DFT results

[HSE06@PBE] (100) ordered Si0.5Ge0.5O2 surface (No. 4), d_slab = 13.0 Å: E_vac − E_CBM = 4.85 eV
[DFT-LDA] InBr (No. 63), two-dimensional (2D) nanosheet, layer number N = 1: IP = 5.30 eV
[DFT (PBE)] CoF3 (R-3c), (10-10) surface, 7.4 Å film (remark: not the ground state; doubtful): magnetic moment per atom = 1.00 μB per atom
[PET-OMAD-S (machine-learned potential)] B2 HfRu (Pm-3m), (110) surface, 9.2 Å film: surface energy = 2.33 J m⁻²
[r2SCAN meta-GGA] (11-20) Al2NP surface (No. 160), d_slab = 8.7 Å: IP = 5.22 eV
[DFT-LDA] HfSrSb2 (No. 166), Si at the Sb position, site fraction 1/14 (remark: doubtful: it includes the strain energy of another functional's geometry): substitution energy = 1.04 eV
[r2SCAN meta-GGA] ordered Ga0.25Al0.75As (No. 12), Se at the As position (next to 3 Al and 3 Ga), 6.25% Se-doped, under -1.2% (11-20) epitaxial strain: density of states N(E) averaged over approximately EF ± 0.4 eV = 0.207 states/eV per atom
[r2SCAN+rVV10] InSc2YN4 (No. 139), Sn at the Sc position, site fraction 1/8: computed maximum bandgap in the neighbourhood of the Fermi energy = 1.304 eV, computed gap between the highest occupied and lowest unoccupied levels = 0.000 eV
[r2SCAN meta-GGA] Si2GeSn (P-4m2): computed maximum bandgap in the neighbourhood of the Fermi energy = 0.432 eV, computed gap between the highest occupied and lowest unoccupied levels = 0.432 eV
[r2SCAN meta-GGA] Zn4CdMgO6 (No. 1), Al at the Zn position (site 4 of 4), site fraction 1/8: computed maximum bandgap in the neighbourhood of the Fermi energy = 1.241 eV, computed gap between the highest occupied and lowest unoccupied levels = 0.000 eV
[AM05] In2Zn3O6 (No. 160), Al at the Zn position (site 3 of 3), 16.7% Al substitution (remark: doubtful): total magnetic moment per cell = 0.121 μ_B, maximum local spin moment = 0.057 μ_B
[DFT (PBE)] Al2FeB6 (No. 166), Ge at the Al position, 12.5% Ge substitution: lattice constant a = 5.179 Å, lattice parameter c = 9.698 Å, ⟨d⟩ from the doped site to its 12 NNs = 2.417 Å, relative change in volume per atom = 1.701 %
[r2SCAN meta-GGA] Zn3S2Se (No. 44): average volume per atom = 20.6 Å^3/atom
[DFT (PBEsol)] WV3C4 (No. 221), B at the C position (next to 6 V), 12.5% B substitution: lattice constant a = 4.204 Å, ⟨d⟩ from the doped site to its 6 NNs = 2.168 Å, relative change in volume per atom = 0.982 %
[optB88-vdW] CdZnTe2 (R3m), I substituting for Te (next to 3 Cd and 1 Zn), 1 in 14 (remark: doubtful: it includes the strain energy of another functional's geometry): substitution energy = 0.36 eV
[rVV10] Hf3TaSe7Te (P3m1): lattice constant a = 3.752 Å, lattice parameter c = 25.22 Å